Calculated properties

When MgCd2ZnS4 [P-42m] is calculated with PBE0-1/3 (remark: doubtful: it includes the strain energy of another functional's geometry), the energy of mixing ΔE_mix (reference states: Mg3ZnS4 and Cd3ZnS4, both in space group P-43m) is 0.299 meV per atom.